Simulation summary

When SiBr3Cl(a) → SiBr3(a) + Cl(a) on the Si-terminated (110) face of Mo3Si is calculated with rev-vdW-DF2 (remark: this method missed its lab check; DFT didn't follow the whole path), the activation barrier relative to the adsorbed reactant is 0.19 eV and the transition-state energy referenced to the vapor-phase reactant is -0.44 eV.
When the elementary step CH2CCH* + * → CH2* + CHC* on Si-terminated NiSi2(111) is calculated with rev-vdW-DF2 (remark: this method missed its lab check), the activation barrier relative to the adsorbed reactant is 2.19 eV.
When CHCO* → CCO* + H* on Cu(111) is calculated with optB88-vdW//rev-vdW-DF2 (remark: the same calculation in rev-vdW-DF2 missed its lab check), the activation barrier relative to the adsorbed reactant is 0.99 eV.
When the reaction Ti(C6H6)(NH2)* → Ti(NH2)* + C6H6* on N/Ti-terminated TiN(100) is calculated with r2SCAN+rVV10//rev-vdW-DF2 (remark: the same calculation in rev-vdW-DF2 missed its lab check), the activation barrier relative to the adsorbed reactant is 1.80 eV.
When H atom transfer from adsorbed CH2CHCHCH to the Si-terminated C54-TiSi2(111) surface, leaving CHCHCHCH* is calculated with RPBE//rev-vdW-DF2 (remark: the surface itself rearranges), the activation barrier relative to the adsorbed reactant is 1.14 eV.
When F loss from Ta(NH)F4* to give Ta(NH)F3* and F* on the N-terminated (10-11) facet of epsilon-TaN is calculated with r2SCAN+rVV10//rev-vdW-DF2 (remark: the same calculation in rev-vdW-DF2 missed its lab check; the barrier may be too low, as DFT didn't follow the whole path), the activation barrier relative to the adsorbed reactant is 0.18 eV.
When the reaction Mo(cyclo[C(CH2)CHCHCHCHCH])(PhMe)* → Mo(PhMe)* + cyclo[C(CH2)CHCHCHCHCH]* on Mo(110) is calculated with RPBE//rev-vdW-DF2 (remark: the saddle has no imaginary mode on a rigid slab; the barrier may be far too high, as the path may not begin at the reactant's lowest pose), the activation barrier relative to the adsorbed reactant is 1.11 eV.
We ran optB88-vdW//rev-vdW-DF2 on AlH2Cl* → AlHCl* + H* on Ru(0001) (remark: the same calculation in rev-vdW-DF2 missed its lab check) and found that its activation barrier relative to the adsorbed reactant is 0.08 eV and its transition-state energy referenced to the vapor-phase reactant is -3.36 eV.
We ran rev-vdW-DF2 on the step Ni(CH3CH(CH3)NC(CH3)NC(CH3)CH3)* → Ni* + CH3CH(CH3)NC(CH3)NC(CH3)CH3* on the Al/Ni-terminated NiAl(110) surface (remark: this method missed its lab check) and found that its activation barrier relative to the adsorbed reactant is 0.68 eV.
We ran optB88-vdW//rev-vdW-DF2 on the reaction WO2F2* → WOF2* + O* on W(110) (remark: the same calculation in rev-vdW-DF2 missed its lab check) and found that its activation barrier relative to the adsorbed reactant is 0.24 eV and its transition-state energy referenced to the vapor-phase reactant is -3.46 eV.
We ran optB88-vdW//rev-vdW-DF2 on CH2OH* → HCHO* + H* on Al/Sc-terminated Al3Sc(111) (remark: the same calculation in rev-vdW-DF2 missed its lab check) and found that its activation barrier relative to the adsorbed reactant is 0.60 eV.
When the reaction AlH(CH3)* → AlH* + CH3* on Al/Co-terminated CoAl(110) is calculated with optB88-vdW//rev-vdW-DF2 (remark: the same calculation in rev-vdW-DF2 missed its lab check), the activation barrier relative to the adsorbed reactant is 1.58 eV.
When the reaction SiClI* → SiI* + Cl* on Si-terminated TaSi2(10-12) is calculated with optB88-vdW//rev-vdW-DF2 (remark: the same calculation in rev-vdW-DF2 missed its lab check), the activation barrier relative to the adsorbed reactant is 0.36 eV.
When the dissociation of adsorbed CH3F into adsorbed CH3 and F on Mo/N-terminated β-Mo2N(001) is calculated with rev-vdW-DF2 (remark: this method missed its lab check), the activation barrier relative to the adsorbed reactant is 0.69 eV and the transition-state energy referenced to the vapor-phase reactant is 0.21 eV.
We ran RPBE//rev-vdW-DF2 on the elementary step CHC* + * → C2* + H* on tetragonal MoSi2(112) with Si termination and found that its activation barrier relative to the adsorbed reactant is 2.11 eV.
We ran optB88-vdW//rev-vdW-DF2 on decomposition of adsorbed CNH to adsorbed NH and adsorbed atomic carbon on Al-terminated Al3Ta(110) (remark: the same calculation in rev-vdW-DF2 missed its lab check) and found that its activation barrier relative to the adsorbed reactant is 0.71 eV.
We ran r2SCAN+rVV10//rev-vdW-DF2 on SiHF* → SiH* + F* on Rh(211) (remark: the same calculation in rev-vdW-DF2 missed its lab check; the slab's lower magnetic state isn't used) and found that its activation barrier relative to the adsorbed reactant is 1.30 eV.
When decomposition of N2* to 2 N* on Si-terminated NbSi2(10-12) is calculated with rev-vdW-DF2 (remark: this method missed its lab check), the activation barrier relative to the adsorbed reactant is 0.60 eV and the transition-state energy referenced to the vapor-phase reactant is 0.15 eV.
When CH3CHC(O)CHCHCHC* → CH3CHC(O)CCHCHC* + H* on Ir(111) is calculated with RPBE//rev-vdW-DF2, the activation barrier relative to the adsorbed reactant is 0.66 eV.
When CH3CHNCH3* → CH3CNCH3* + H* on Al/Rh-terminated RhAl(110) is calculated with RPBE//rev-vdW-DF2, the activation barrier relative to the adsorbed reactant is 0.21 eV and the transition-state energy referenced to the vapor-phase reactant is 0.26 eV.
When AlHCl2(ads) → AlHCl(ads) + Cl(ads) on Al-terminated θ-phase CuAl2(001) is calculated with r2SCAN+rVV10//rev-vdW-DF2 (remark: the same calculation in rev-vdW-DF2 missed its lab check), the activation barrier relative to the adsorbed reactant is 0.38 eV and the transition-state energy referenced to the vapor-phase reactant is -1.53 eV.
When the reaction CH2C* → CHC* + H* on Co/Si-terminated CoSi2(110) is calculated with rev-vdW-DF2 (remark: this method missed its lab check), the activation barrier relative to the adsorbed reactant is 1.16 eV.
When the reaction cyclo[CH(SiI2)CHCHCHCH]* → (Cp)* + SiI2* on Ni-terminated δ-Ni2Si(100) (axes b < a < c) is calculated with rev-vdW-DF2 (remark: this method missed its lab check), the activation barrier relative to the adsorbed reactant is 1.37 eV.
We ran r2SCAN+rVV10//rev-vdW-DF2 on CH2C(O)CHC(CH2)O* -> CH2CCHC(CH2)O* + O* on PtSi(011) with Si termination, in the b < a < c setting (remark: the same calculation in rev-vdW-DF2 missed its lab check; the barrier may be too low, as DFT didn't follow the whole path) and found that its activation barrier relative to the adsorbed reactant is 1.71 eV.
We ran RPBE//rev-vdW-DF2 on CH3CH(CH3)CH(CH3)CH3(a) → CH3CH(CH3)C(CH3)CH3(a) + H(a) on the Al-terminated (100) face of RuAl (remark: the reactant is unbound in this method, so this means little) and found that its activation barrier relative to the adsorbed reactant is 2.14 eV.
When the elementary step *CH2NCH → *CH2NC + *H on the Ni/Si-terminated (010) facet of NiSi in the cell setting with b < a < c is calculated with rev-vdW-DF2 (remark: this method missed its lab check), the activation barrier relative to the adsorbed reactant is 1.18 eV.
We ran RPBE//rev-vdW-DF2 on the reaction SiHI2* → SiI2* + H* on Si-terminated MnP-type RhSi(011) (axes b < a < c) and found that its activation barrier relative to the adsorbed reactant is 0.34 eV.
When CH2C(CH2)O* → CH2C(CH)O* + H* on Pt(111) is calculated with rev-vdW-DF2 (remark: this method missed its lab check), the activation barrier relative to the adsorbed reactant is 0.97 eV.
We ran r2SCAN+rVV10//rev-vdW-DF2 on the Ir(CH2CHCH2)(CO)2* fragmentation step giving Ir(CH2CHCH2)(CO)* + CO* on an IrAl(110) slab with an Al/Ir mixed termination (remark: the same calculation in rev-vdW-DF2 missed its lab check) and found that its activation barrier relative to the adsorbed reactant is 0.26 eV.
When the elementary step SiF2CH3* + * → CH3* + SiF2* on Si-terminated Mo5Si3(110) is calculated with optB88-vdW//rev-vdW-DF2 (remark: the same calculation in rev-vdW-DF2 missed its lab check), the activation barrier relative to the adsorbed reactant is 1.19 eV.